GeSiO$_{4}$ in Cmmm (lattice fixed to that of SnSiO$_{4}$) was studied in r²SCAN, where its calculated band gap E$_{g}$ equals 1.41 eV. Within WC, an atomically thin sheet of GaAsP$_{2}$ (uniaxial Δa/a$_{0}$ = +0.75%, with a the shortest lattice vector) is found to have a calculated band gap E$_{g}$ of 0.24 eV. Within HSEsol, a sheet of HfTi2Se6 (+1.2% uniaxial strain in its plane, at right angles to a shortest lattice vector) (remark: doubtful: the step to a band edge, which was taken from another method's bands, may not hold here) is found to have a calculated band gap E$_{g}$ of 0.21 eV. Within PBE, bismuth niobate in Cmmm (lattice fixed to that of BiVO$_{4}$) is found to have a calculated band gap E$_{g}$ of 1.03 eV. Experiment gives unstrained BiNbO4 (phase not stated) a band gap of 2.6 eV.